{"formula": "In2ScN3", "sg": "No. 186", "xc": "DFT (r2SCAN)", "formation energy per atom [eV/atom]": -0.69}
{"formula": "Ca3CrO4", "sg": "Pmmm", "xc": "DFT (r2SCAN)", "formation energy per atom [eV/atom]": -2.87}
{"formula": "Nb2TaMnS6", "sg": "No. 182", "xc": "r2SCAN+rVV10", "formation energy per atom [eV/atom]": -1.32}
{"formula": "Zn11Cd16Au4Ag18S10", "sg": "No. 115", "xc": "r2SCAN+rVV10", "formation energy per atom [eV/atom]": -0.35}